DFT results

Calculations on chromium titanium oxide (CrTiO$_{4}$) [No. 65] with DFT-r2SCAN yield an average volume per atom of 10.0 Å³ per atom.